DFT results

formula & system & theory & remark & negative base-10 logarithm of the acid dissociation constant at 25 °C \\
\hline
the aqueous equilibrium [Fe(C2HO4)(H2O)4]⁺ ⇌ [Fe(C2O4)(H2O)4] + H⁺ & ligand, in any protonation state: oxalate & PBE0-D3(BJ)/SMD//B3LYP-D4 with no outer waters and a literature proton hydration energy & the same calculation in ωB97M-V/SMD missed its lab check; the method's mean absolute error on like measurements is 4.1 log units & 1.7 \\